Calculated properties

GGA-PBE gives rhombohedral Al2CS [R3m] a bulk modulus B of 88 GPa.